{"formula": "BaHfAu₂Ga₂", "sg": "P6̄m2, hexagonal", "xc": "WC", "electronic density of states near the Fermi level (within about 0.2 eV) [states/eV per atom]": 0.495}
{"formula": "FeCo₅Ni₁₂", "sg": "Cmmm, orthorhombic", "case": "(100) face, t_film = 10.4 Å", "xc": "HSE12", "remark": "doubtful: the run may have ended in a false, metastable or unconverged electronic or spin state", "electron work function [eV]": 4.22}